PbSnSe2, neutral Pb-on-Sn antisite in a sheet, 36-atom cell, from the pure elements by r2SCAN+rVV10 -> E_form -0.2 eV
chromium aluminum carbide (Cr2AlC) (space group R3m), (11-20) face, 5.6 Å thick by DFT-r2SCAN (remark: doubtful) -> surface energy γ 2.1 J m⁻²
Rb2KRhCl6 (space group P-3m1), (11-20) surface, 10.5 Å film by sX-LDA -> computed direct gap Eg,dir 3.320 eV
LaCuO3 (space group R-3c) by PBEsol+DMFT -> maximum PM-phase persistent d-shell moment 0.102 μB, instantaneous d-shell moment (maximum over sites) 0.942 μB
intermetallic Mg5Y (space group R32), V_{Mg}^0 defect (next to 9 Mg and 3 Y), 24 atoms/cell by MGGAC -> density of states within about 0.4 eV of the Fermi energy 0.565 states/eV per atom
Rb₂S₃Si (space group #12), Rb-site K (5-fold site), 1 out of 12 by HISS+SOC -> computed largest spacing between adjacent energy levels near the Fermi level 4.431 eV, computed occupied-unoccupied gap 4.431 eV
silver aluminum selenide (AgAlSe2) (space group R-3m), V_{Se}^0 defect, 28-atom supercell, elemental reference states by DFT-HSE06 (remark: doubtful: it includes the strain energy of another functional's geometry) -> E_form 3.1 eV
intermetallic IrCo4 (space group I4/mmm) by PBEsol+DMFT -> maximum PM-phase persistent d-shell moment 0.846 μB, instantaneous d-shell moment (maximum over sites) 1.632 μB
calcium zinc germanide (CaZn3Ge2) (space group C2/m), (1 0 0) face, 7.2 Å thick by DFT-HSE06 (remark: doubtful) -> vacuum work function 3.7 eV
intermetallic Sc2Co3Al (space group R-3m) by DFT-r2SCAN -> cell length a 5.036 Å, length of lattice vector c 11.44 Å
lanthanum iron aluminum oxide (LaFe2AlO6) (space group Imm2), (1 0 0) face, 8.4 Å thick by HSE03 -> magnetic moment per atom 1.0 μB per atom
scandium indium bismuth nitride (Sc4InBiN2) (space group P-6m2), (11-20) face, 8.2 Å thick by DFT (LDA) -> density of states within about 0.2 eV of the Fermi energy 0.672 states/eV per atom
Mg2Zn3S4Se (space group Imm2) by DFT-HSE06 -> enthalpy of formation -1.2 eV atom⁻¹
intermetallic Ta3TiPt2Al6 (space group P3m1) by DFT-PBEsol -> enthalpy of formation -0.6 eV atom⁻¹
CaNiPN, (100) slab, thickness t ≈ 7 Å (ordered-cell indices), Cd substitution at the outermost Ca sites by DFT-PBEsol -> vacuum work function 4.4 eV
intermetallic AgAl3 (space group P4/nmm), (1 0 0) face, 5.7 Å thick by DFT-PBEsol -> surface energy γ 0.9 J m⁻²
intermetallic ZrCuAl (space group P-6m2), (11-20) face, 8.4 Å thick by r2SCAN-L (remark: doubtful: it includes the strain energy of another functional's geometry) -> surface energy γ 1.9 J m⁻²
RuFeRhGa (space group F-43m), (110) surface, 4.2 Å film by PBEsol+DMFT -> maximum PM-phase persistent d-shell moment 2.677 μB, instantaneous d-shell moment (maximum over sites) 2.889 μB
B3NPAs (space group Cm), neutral B vacancy (next to 2 N), 24-atom cell by optB86b-vdW -> density of states within about 0.4 eV of the Fermi energy 0.189 states/eV per atom
zinc oxide (ZnO) (space group Pnma), (0 0 1) face, 10.4 Å thick by DFT (LDA) -> valence band maximum below the vacuum level 5.8 eV; vs measured: ZnO (P63mc): ionisation energy = 8 eV (approximate)
TaV2 Laves phase (space group Fd-3m), Ru_{V} defect, 1 of 16 replaced by DFT-HSE06 -> ΔE_sub -2.5 eV
La2PtSe (space group R-3m), (10-10) surface, 12.0 Å film by DFT-HSE06 -> density of states within about 0.2 eV of the Fermi energy 0.498 states/eV per atom
lanthanum gold germanide (La2AuGe) (space group Fm-3m), (1 1 0) face, 5.3 Å thick by DFT-r2SCAN (remark: doubtful) -> density of states within about 0.2 eV of the Fermi energy 1.073 states/eV per atom
hafnium germanide (Hf3Ge2) (space group P4/mbm), Ru_{Ge} defect, 1 of 12 replaced by DFT-PBEsol -> density of states within about 0.4 eV of the Fermi energy 0.686 states/eV per atom